DFT results

ScFe2Al4 (I4/mmm), neutral Sc vacancy, 28-atom cell by PBEsol+DMFT → largest long-lived d-shell local moment in the paramagnetic state 1.210 μB, maximum short-time (τ = 0) d-shell moment 2.041 μB